compound  space group  case  theory  root-mean-square displacement of Ge along one axis at 298 K by r2SCAN [Å]
MgIrGe  Pnma  element: Ge  r2SCAN, harmonic  0.079